compound & space group & system & theory & result \\
\hline
HfTi2NiSi4 & Pm & +0.75% biaxial strain in the (100) plane & DFT (PBEsol) & density of states within about 0.2 eV of the Fermi level 0.581 states/eV per atom; energy relative to the unstrained cell 1.075 meV/atom; mean in-plane stress, positive in tension 1.708 GPa \\
orthorhombic RuTaO4 & Cmmm, No. 65 & at 5 GPa & WC & density of states within about 0.2 eV of the Fermi level 0.648 states/eV per atom; spin polarisation near the Fermi level -33.82 %; largest spin moment on one atom 0.297 μB \\